First-principles data

r²SCAN+rVV10 run on (111) surface of germanium with every outermost atom terminated by a single hydrogen atom, etch step (*Ge)2GeF2 + HF(g) + H2O(g) → (*Ge)GeF3 + *GeH + H2O(g) (HF breaking the Ge-Ge back bond, with H2O as the proton's relay; once the site has reacted with 1 HF), 1.25 nm² cell (remark: its k-points omit Γ, so the gap may be too wide) finished: slab LUMO energy vs. vacuum after reaction, with any gas-phase product removed = -3.96 eV
HSE06-D3(BJ)//r²SCAN+rVV10 run on β-Si3N4(0001) with 6.0 NH2 and 6.0 NH per nm², reaction Al-N-H* + Ti(NMe2)4 → Al-N-Ti(NMe2)3* + HNMe2 (next cycle's ligand exchange; following N-H* + AlMe3 → N-AlMe2* + CH4 and then N-AlMe2* + NH3 → N-AlMe(NH2)* + CH4 and then N-AlMe(NH2)* + NH3 → N-Al(NH2)2* + CH4; the grafted Al is bonded to one N and two NH2 of the surface), 1.50 nm² cell finished: energy of the slab's lowest unoccupied state relative to the vacuum level after reaction and removal of any gas-phase product = -1.13 eV
HSE06-D3(BJ)//r²SCAN+rVV10 run on (111) surface of silicon with every outermost atom terminated by a single hydrogen atom, etch step (*Si)SiI3 + HF(g) → *SiH + SiI3F(g) (HF breaking the last Si-Si back bond), 1.15 nm² cell (remark: its k-points omit Γ, so the gap may be too wide) finished: slab LUMO energy vs. vacuum after reaction, with any gas-phase product removed = -3.42 eV
HSE06-D3(BJ)//r²SCAN+rVV10 run on α-cristobalite SiO2(101) with 4.9 single silanols per nm², reaction B-O-H* + Ti(OMe)4 → B-O-Ti(OMe)3* + MeOH (next cycle's ligand exchange; following O-H* + BCl3 → O-BCl2* + HCl and then O-BCl2* + H2O → O-BCl(OH)* + HCl and then O-BCl(OH)* + H2O → O-B(OH)2* + HCl; the grafted B is bonded to one O of the surface), 1.63 nm² cell finished: energy of the slab's lowest unoccupied state relative to the vacuum level after reaction and removal of any gas-phase product = -2.01 eV